Computed values

compound; symmetry; system; theory; remark; result
BiSb5Te9; Cm, #8; 2D sheet, 1 layer; PBE+D3(BJ); -; cleavage energy E_cl 0.45 J m-2
HfZr; P-6m2; neutral Hf-on-Zr antisite, 36-atom cell; PBE; -; electronic DOS in a window of about ±0.4 eV centered on the Fermi energy 0.935 states/eV per atom
Cu2ScGaO4; P-3m1, #164; point defect Ti_Ga, 1 in 4; vdW-DF-cx; -; substitution energy E_sub -2.36 eV
YScInN3; Imm2; Ge substituting for In, 1 in 5; PBE; -; substitution energy E_sub 0.91 eV
rock-salt ScP(110) slab; Fm-3m, #225; 7.4 Å film; LDA; doubtful: it includes the strain energy of another functional's geometry; specific surface energy 1.83 J m-2
ScAuGe; F-43m; -; optB88-vdW; -; calculated bandgap energy 0.31 eV
LaY3O4I4; I4mm, #107; -; PBE+D3(BJ); -; "crystal density 5.641 g/cm³; average nearest-neighbour interatomic distance 2.624 Å; lattice parameter along the a axis 5.615 Å; unit cell dimension c 18.24 Å; average bond length from La to its 4 closest atoms 2.376 Å; average bond length from Y to its 4 closest atoms 2.247 Å"
Ag2CuAl; I-4m2, #119; -; PET-OMat-S (machine-learned potential); -; V/N 15.5 Å³ per atom